According to ωB97M-V//ωB97X-D3(BJ), the gas-phase dissociative electron attachment e⁻ + GeCl(NMe2) → Ge(NMe2)⁻ + Cl (remark: not checked against measurements; a ground state's spin is unsure) has an E$_{th}$ (thermochemical, 0 K) of 3.95 eV.

At the r²SCAN-D4//ωB97X-D3(BJ) level, the gas-phase dissociative ionization e⁻ + MoF5(NH2) → MoF4(NH2) + F⁺ + 2 e⁻ (remark: not checked against measurements) shows an E$_{th}$ (thermochemical, 0 K) of 21.15 eV.

At the B2GP-PLYP-D3(BJ)//ωB97X-D3(BJ) level, the H-loss channel forming S(O)H⁻ in DEA to gaseous S(O)H$_{2}$ (remark: not checked against measurements) shows an E$_{th}$ (thermochemical, 0 K) of 1.12 eV.

According to r²SCAN-D4//ωB97X-D3(BJ), the gas-phase dissociative ionization e⁻ + SnH2(thf) → SnH2 + THF⁺ + 2 e⁻ (thf: tetrahydrofuran) (remark: not checked against measurements) has an E$_{th}$ (thermochemical, 0 K) of 9.68 eV.

At the CCSD(T)//ωB97X-D3(BJ) level, the gas-phase dissociative electron attachment e⁻ + AlHBr2 → AlHBr⁻ + Br (remark: not checked against measurements) shows an E$_{th}$ (thermochemical, 0 K) of 2.57 eV.

According to r²SCAN-D4//ωB97X-D3(BJ), ion-pair production in the gas phase (e + GeF$_{3}$Br → GeF$_{2}$Br⁺ + F⁻ + e) (remark: not checked against measurements) has an E$_{th}$ (thermochemical, 0 K) of 11.06 eV.

According to r²SCAN-D4//ωB97X-D3(BJ), the gas-phase DEA process e⁻ + Cr(PF$_{3}$) → Cr + PF$_{3}$⁻ (remark: not checked against measurements) has an E$_{th}$ (thermochemical, 0 K) of 0.38 eV.

According to ωB97M-V//ωB97X-D3(BJ), the formation of the WF$_{5}$⁺/OH⁻ ion pair in electron collisions with free WF$_{5}$(OH) molecules (remark: not checked against measurements) has an E$_{th}$ (thermochemical, 0 K) of 11.47 eV.